Calculated properties

Q: What does r2SCAN give for Mg4 N1 O5 Ti2 (P-3m1)?
A: The average volume per atom is 9.4 Å3/atom.